At the DFT-PBEsol level, Ba2MnB2O6 (C2/m) (no spin) shows an energy relative to the ferromagnetic start of 2352 meV per Mn atom.
At the r2SCAN+rVV10 level, Y2Zn2Tl (P4/mbm) (remark: doubtful) shows a density of states within about 0.2 eV of the Fermi level of 0.584 states/eV per atom.
At the MACE-MPA-0 (machine-learned potential) level, VWIn (P3m1) shows a shear modulus (Hill average) of 52.90 GPa, a Young's modulus (Hill average) of 144.7 GPa, an elastic constant C11 of 263.5 GPa, an elastic constant C12 of 147.1 GPa, an elastic constant C13 of 131.4 GPa and an elastic constant C33 of 297.9 GPa.
According to DFT-r2SCAN, BaNbO3 (P63/mmc, #194) has a calculated band gap of 0.00 eV.
According to DFT (LDA), Zn3CuO4 (P-43m, #215) (remark: doubtful: the average over energy may be far from the value at the Fermi level itself, and can even change the other way) has a density of states within about 0.2 eV of the Fermi level of 0.654 states/eV per atom.
According to MACE-MPA-0 (machine-learned potential), FeCoAl2 (I41/amd, #141) has a bulk modulus of 174 GPa.
According to DFT-r2SCAN, FePt2Ni (P4/mmm, #123) (under biaxial strain of -1.5% in the (001) plane) has a net moment of 1.28 μB per atom.
At the DFT-r2SCAN level, ordered Hf0.5Ti0.5MoSi4 (P2, #3) shows an energy of formation of -0.41 eV per atom.
According to DFT-r2SCAN, Ca3CdO4 (Pmmm) has an energy of formation of -2.76 eV per atom.
At the DFT-PBEsol level, TiFe2Al (P4/mmm, #123) shows a net moment of 0.17 μB per atom. In the lab, TiFe2Al (phase not stated) shows a saturation moment per atom of 0.0275 μB (4.2 K).
At the EV93 level, PbS (Amm2) shows an onset of strong absorption (10 per μm) of 1.991 eV, a reflectance at 589 nm of 38.35 %, a refractive index at 589 nm of 4.153, an extinction coefficient at 589 nm of 0.626, a refractive index at 193 nm of 1.129 and an extinction coefficient at 193 nm of 1.958. Measurements on PbS (Fm-3m) find a refractive index of 4.19 (at 6000 nm).
According to DFT-r2SCAN, NaFeBi2O6 (R3) has an energy of formation of -1.38 eV per atom.